Simulation summary

* C₁₂H₈CuIN₂ (space group P-1): r²SCAN+rVV10 mean electron mass 3.10 electron masses
* As₂InTe₃Y₆ (space group C2/m): r²SCAN+rVV10 states at the Fermi level 0.31 per eV per atom
* niobium palladium antimonide (NbPd₉Sb₂) (space group P4/mmm): r2SCAN meta-GGA mean Bader basin volume (Nb) 12.6 Å³, mean Bader basin volume (Pd) 16.0 Å³, mean Bader basin volume (Sb) 17.9 Å³
* BaMg2AuGe (space group I4mm): r2SCAN meta-GGA colour CIELAB (L*) 80, colour CIELAB (a*) -2, colour CIELAB (b*) 2, colour CIELAB (C*) 2
* CaAgAu₂Ga₂ intermetallic (space group P-3m1): r2SCAN meta-GGA calculated band gap 0.0 eV
* Co₂LiO₁₀P₃ (space group P2₁/m): r²SCAN+U Curie Weiss temperature 2.2 K
* KGdBeS3 (space group Cmcm): HSE06 hybrid DFT calculated least direct gap 3.64 eV
* FeIrSe4 (space group P21/c): r2SCAN meta-GGA volume 18 Å³ per atom
* C26H30N4O9 (space group C2): r²SCAN + spin-orbit coupling valence spin splitting 1 meV, conduction spin splitting 0.00 meV
* t-hafnium dioxide: GW (G₀W₀@r²SCAN) calculated band gap 6.8 eV [lab value: HfO2 (monoclinic, P21/c): band gap 6.0 eV (approximate)]
* hafnium telluride (HfTe) (space group P-6m2): r2SCAN meta-GGA elastic constant (C11) 148 GPa, elastic constant (C12) 69.5 GPa, elastic constant (C13) 88.0 GPa, elastic constant (C33) 205 GPa, elastic constant (C44) 108 GPa
* Y₃Ni₃Ir intermetallic (space group Cmcm): r2SCAN meta-GGA volume 19 Å³ per atom
* PtZn₄ intermetallic (space group Im-3m): r2SCAN meta-GGA interband ε2 (3 eV) 12, interband ε2 (5 eV) 6.9
* Mg₂Pt₂Sn intermetallic (space group Immm): r2SCAN meta-GGA permittivity at 633 nm (ε1) -4.1, permittivity at 633 nm (ε2) 8.1
* Au₅CdAl₂ intermetallic (space group Immm): r2SCAN meta-GGA interband ε2 (3 eV) 9.1, interband ε2 (5 eV) 3.9
* Cr₂FeIr₉ intermetallic (space group P4/mmm): r2SCAN meta-GGA sizes of spin moments (with spin-orbit coupling, Cr) 2.16 μB, sizes of spin moments (with spin-orbit coupling, Fe) 3.23 μB, net spin moment (with spin-orbit coupling) 5.96 μB per formula unit